{"compound": "tetragonal Sn2PdRuNb2", "space_group": "I-42d, no. 122", "method": "r2SCAN meta-GGA", "C11 [GPa]": 240, "C12 [GPa]": 121, "C13 [GPa]": 121, "C33 [GPa]": 244, "C44 [GPa]": 69.3, "C66 [GPa]": 67.1}
{"compound": "Ba8SrPd4", "space_group": "C2/m", "method": "r2SCAN meta-GGA", "C11 [GPa]": 27.8, "C12 [GPa]": 9.7, "C13 [GPa]": 8.3, "C22 [GPa]": 28.8, "C23 [GPa]": 11.9, "C33 [GPa]": 25.7}
{"compound": "monoclinic La6SiP2Se3", "space_group": "C2/m, no. 12", "method": "r2SCAN+rVV10", "C44 [GPa]": 72.5, "C55 [GPa]": 35.2, "C66 [GPa]": 30.6, "C15 [GPa]": 20.0, "C25 [GPa]": -10.3, "C35 [GPa]": -7.8}
{"compound": "Ca2Ir2Pt", "space_group": "Immm", "method": "r2SCAN meta-GGA", "C44 [GPa]": 30.9, "C55 [GPa]": 17.9, "C66 [GPa]": 56.3}
{"compound": "triclinic V9NiO15", "space_group": "P-1, no. 2", "method": "r2SCAN+U", "C44 [GPa]": 84.2, "C55 [GPa]": 86.8, "C66 [GPa]": 90.8, "C14 [GPa]": -2.9, "C15 [GPa]": -3.6, "C16 [GPa]": -3.6}
{"compound": "MnGa2SeS3", "space_group": "P1", "method": "r2SCAN meta-GGA", "C24 [GPa]": -3.4, "C25 [GPa]": -1.0, "C26 [GPa]": -0.2, "C34 [GPa]": -2.4, "C35 [GPa]": -2.8, "C36 [GPa]": 0.6}
{"compound": "orthorhombic Al6Ag2Cu", "space_group": "Immm, no. 71", "method": "r2SCAN meta-GGA", "C44 [GPa]": 56.6, "C55 [GPa]": 31.8, "C66 [GPa]": 59.5}
{"compound": "Ca(HSeO3)2·H2O", "space_group": "P-1", "method": "r2SCAN meta-GGA", "C24 [GPa]": 2.8, "C25 [GPa]": -5.1, "C26 [GPa]": -1.2, "C34 [GPa]": 5.5, "C35 [GPa]": 0.2, "C36 [GPa]": -1.1}
{"compound": "SrPt4Ge12", "space_group": "Im-3", "method": "r2SCAN meta-GGA", "C11 [GPa]": 159, "C12 [GPa]": 87.2, "C44 [GPa]": 8.5}
{"compound": "orthorhombic AgLaCaSi3", "space_group": "Fmmm, no. 69", "method": "r2SCAN meta-GGA", "C44 [GPa]": 36.3, "C55 [GPa]": 56.8, "C66 [GPa]": 49.4}
{"compound": "trigonal ordered Rb0.5Na0.5ZnSb", "space_group": "P-3m1, no. 164", "method": "r2SCAN+rVV10", "C11 [GPa]": 101, "C12 [GPa]": 28.9, "C13 [GPa]": 10.8, "C33 [GPa]": 28.8, "C44 [GPa]": 14.9, "C14 [GPa]": 4.8}
{"compound": "orthorhombic Sr4P2O", "space_group": "Cmce, no. 64", "method": "r2SCAN+rVV10", "C11 [GPa]": 102, "C12 [GPa]": 26.1, "C13 [GPa]": 39.3, "C22 [GPa]": 101, "C23 [GPa]": 43.0, "C33 [GPa]": 69.4}